First-principles data

Al substituting for Pt (next to 8 Cu and 4 Pt) in Pt5PdCu6 in P2/m (1 in 10) was studied in r²SCAN (remark: doubtful: it includes the strain energy of another functional's geometry), where its ΔE_sub equals -1.9 eV.
Substitutional aluminum on the magnesium site (site 1 of 3) in orthorhombic Ga6ZnMg5 in No. 71 (site fraction 1/15) was studied in HSE, where its ΔE_sub equals 0.3 eV.
Sb substituting for S in CdHg3STe3 in Amm2 (1 in 4) was studied in PET-OMat-S (machine-learned potential), where its ΔE_sub equals 0.9 eV.
Substitutional chlorine on the fluorine site (3-fold site) in orthorhombic ZrBaF6 in No. 67 (site fraction 1/24) was studied in r²SCAN, where its ΔE_sub equals 2.8 eV.